Simulation summary

Formula; Symmetry; Case; Functional; Remark; Result
Rh3BSn; P4/mbm; -; PBEsol; without LO-TO splitting; maximum zone-center phonon frequency (no LO-TO splitting) 657 cm⁻¹
MnCo5Ni2; P4/mmm; -; EV93; -; "DOS near EF (about ±0.4 eV) 1.023 states/eV per atom; electron spin polarization in an energy window around EF -56.02 %; largest on-site spin moment 3.267 μ_B"
Ti2Al; P63/mmc; (10-10) surface, 15.6 Å film; r²SCAN+rVV10; -; γ_surf 2.60 J m⁻²
trigonal Ag₂Cu₃In; P3m1; Va(Cu)⁰ center (site 1 of 6), cell size N_atoms = 48; PBEsol; -; DOS near EF (about ±0.4 eV) 0.314 states/eV per atom
monoclinic ScBi₂S₄Br; C2/m; S(Br)⁰ center, cell size N_atoms = 48; PBEsol; doubtful: it relaxed to a cell whose proportions differ from the given one's by over 8%; "theoretical maximum gap around the Fermi energy 1.324 eV; theoretical energy gap between occupied and unoccupied states 0.219 eV"
hexagonal La₅Pb₃S; P6₃/mcm; Sb(Pb) center, on 1 of 12 sublattice sites; r2SCAN; -; DOS near EF (about ±0.4 eV) 0.652 states/eV per atom
orthorhombic HfCrAl₄(0 0 1) surface; Pmma; 13.1 Å slab; PBEsol; -; "DOS near EF (about ±0.2 eV) 0.642 states/eV per atom; electron spin polarization in an energy window around EF 3.48 %; largest on-site spin moment 1.938 μ_B"
tetragonal Ag₄Cu; I4/mmm; -; HSE06; -; DOS near EF (about ±0.4 eV) 0.227 states/eV per atom